Calculations on substitutional nitrogen (N_O) near the interface in an amorphous SiO$_2$-on-InGaZnO$_4$ stack, both layers amorphous (6.5 Å into the amorphous InGaZnO4 from interface 1) with HSE06 (remark: one site in one model; one charge is only metastable; the glass itself may hold the carrier; includes a wider rearrangement of the stack; an unsure charge correction; this method missed its lab check) yield an ε(+4/+3) − E$_{VBM}$, a-InGaZnO$_4$ of 2.88 eV.

With TASK, we obtain for an O vacancy with added SH near the interface of amorphous Al2O3 on amorphous InGaZnO4 (0.2 Å into the amorphous InGaZnO4 from interface 1) (remark: one site in one model; the glass itself may hold the carrier; the passivant doesn't stay bonded at the defect; an unsure charge correction; the same calculation in HSE06 missed its lab check) an ε(+5/+3) − E$_{VBM}$, a-InGaZnO$_4$ of 0.62 eV.

With HSE06, we obtain for V_O + S near the interface of a-HfO$_2$ on a-InGaZnO$_4$ (5.7 Å into the amorphous HfO2 from interface 1) (remark: one site in one model; a metastable level; the passivant doesn't stay bonded at the defect; the defect moves or rebonds away from this site; includes a wider rearrangement of the stack; its depth differs with its charge; this method missed its lab check) an ε(+3/+2) − E$_{VBM}$, a-InGaZnO$_4$ of 1.54 eV.